DFT results

| Crystal | System | Method | Remark | ¹⁴N isotropic hyperfine coupling constant [MHz] | ¹⁴N dipolar HFCC A_dip (A∥ = A_iso + 2A_dip) [MHz] | CQ(¹⁴N) [MHz] | ∫(ρ↑ − ρ↓) dV over the atom's Voronoi cell [electrons] |
|---|---|---|---|---|---|---|---|
| beta-silicon nitride | substitutional P on the Si site, charge -2, spin 1/2, about C1 symmetry, nucleus: N with 2 Si at 1.73 Å and 1 P at 1.76 Å, 1.76 Å from the atom with the most spin | PBEsol on HSE06 geometries | this charge is never the stable one | -0.31 | 2.50 | -2.70 | 0.058 |
| alpha-gallium nitride | native N interstitial, charge +1, spin 1, about Cs symmetry, nucleus: N with 4 Ga at 1.91 to 1.96 Å, 2.87 Å from the atom with the most spin, mean of 4 alike | DD-PBE0 on HSE06 geometries | - | 3.46 | 0.92 | 0.48 | 0.031 |